With r²SCAN, we obtain for Cs4BaSb2 [R3m] an average volume per atom of 51 Å^3/atom. With r²SCAN, we obtain for Zn2GeSe4 [I-4] an average volume per atom of 24 Å^3/atom. Calculations on CsRbCl2F2 [I4mm] with r²SCAN yield an average volume per atom of 27 Å^3/atom. With r²SCAN, we obtain for BiHg2F5 [P2_1/m] an average volume per atom of 18 Å^3/atom. Calculations on K3Ba2Cu2 [P-6m2] with GGA-PBEsol yield an average volume per atom of 48 Å^3/atom. With r²SCAN, we obtain for Na2VO2(BO3) [Pm] an average volume per atom of 11 Å^3/atom. With r2SCAN+rVV10, we obtain for ordered Rb0.5Na0.5Br [R-3m] an average volume per atom of 32 Å^3/atom. With r2SCAN+rVV10, we obtain for K3PdCl5 [Pnma] an average volume per atom of 29 Å^3/atom.